Within HSE06, Ba2CN2Cl2 (C2/m) (at the lattice parameters of Sr2CN2Cl2) is found to have a calculated lowest direct bandgap of 5.458 eV. Within HISS, CsPbBiBr6 (P312) (on the lattice of CsPbBiCl6) is found to have a calculated lowest direct bandgap of 4.140 eV. Within PBEsol+D3, AuGaTe2 (P1) (under biaxial strain of +1% in the (001) plane, other dimensions fixed) is found to have a calculated lowest direct bandgap of 0.816 eV. Within TASK, InAl5As3Sb3 (P3m1) is found to have a calculated lowest direct bandgap of 1.562 eV. Within r²SCAN+rVV10, GaCl (C2/m) is found to have a calculated lowest direct bandgap of 0.881 eV. Within M08-HX, NaSnCl3 (Cmc21) (at the lattice parameters of NaSnBr3) is found to have a calculated lowest direct bandgap of 5.667 eV. Within LDA, LuInO3 (P21/m) is found to have a calculated lowest direct bandgap of 2.100 eV. InVO4-V (biaxial ε∥ = -1.5%, (001) plane) was studied in r²SCAN+rVV10, where its calculated lowest direct bandgap equals 1.976 eV. Within ωB97X, Mg2CdZn3Te6 (P3m1) (biaxial ε∥ = +2.4%, (0001) plane) is found to have a calculated lowest direct bandgap of 5.909 eV. Cd3BiClI2 (Pm) was studied in HSE06, where its calculated lowest direct bandgap equals 0.655 eV. Within GW (G0W0@HSE06), GaPbO3 (P-31m) (remark: doubtful) is found to have a calculated lowest direct bandgap of 1.128 eV. SeF4 (P21) was studied in HSE06+D3(BJ) (remark: doubtful: this method may have relaxed the cell to another structure than the given one), where its calculated lowest direct bandgap equals 6.471 eV. BaMg3O4 (Cmmm) was studied in DD-r²SCANH, where its calculated lowest direct bandgap equals 5.059 eV. Within LC-ωPBE, ordered Mg0.2Zn0.8S0.8Se0.2 (R3m) (biaxial ε∥ = +3%, (0001) plane) is found to have a calculated lowest direct bandgap of 7.503 eV. Ge2As2Te5 (P-3m1) (ε_[11-20] = -2.25%, uniaxial) was studied in LDA, where its calculated lowest direct bandgap equals 0.321 eV. ordered SnMnS1.5Te0.5 (Pm) was studied in HSEsol, where its calculated lowest direct bandgap equals 1.688 eV, its hole eff. mass (directional harmonic avg.) equals 0.498 m_e and its highest spin moment of any atom equals 4.344 μ_B.